Computed values

crystal; symmetry; case; theory; remark; result
Ge₅Si₉; R3m, rhombohedral; -; Tersoff (force field); without LO-TO splitting; highest optical phonon frequency at Γ 518 1/cm
BaSrO₂; R3̄m, rhombohedral; -4.5% biaxial strain parallel to (0001); PBE; -; "lowest q = 0 optical phonon frequency ν_opt (minus sign if imaginary) 77.90 1/cm; ⟨ε∞⟩ 4.171"
Heusler FeCo₂In; Fm3̄m, cubic; -; r2SCAN; -; "average vF 4.240 10⁵ m/s; highest spin moment of any atom 3.001 Bohr magnetons"
KOs₂S₆; Fd3̄m, cubic; -; PET-OMat-S (machine-learned potential); -; "Hill-averaged shear modulus GH 27.08 GPa; polycrystalline Young's modulus (Hill) 69.49 GPa; c11 87.76 GPa; c12 36.23 GPa; c44 27.99 GPa; Poisson's ratio νH in the Hill approximation 0.283"
Zn₂SnHfO₆; R3, rhombohedral; -; PBE; -; formation enthalpy -2.04 eV/atom
HfVPtSe₆; P3m1, trigonal; -; AM05; doubtful: it includes the strain energy of another functional's geometry; formation enthalpy -0.73 eV/atom
Ag₅CdPb₂; Pmm2, orthorhombic; lattice fixed to that of Ag₅CdSn₂; r2SCAN; -; mean density of states in a window of roughly ±0.2 eV centred on EF 0.255 states/eV per atom
Mg₂AsBr; R3̄m, rhombohedral; +1% (101̄0) biaxial strain, out-of-plane dimension fixed; PBE; -; "mean NN distance 2.771 Å; minimum distance from As to its nearest neighbors 2.655 Å; maximum distance from As to its first-shell neighbors 2.661 Å"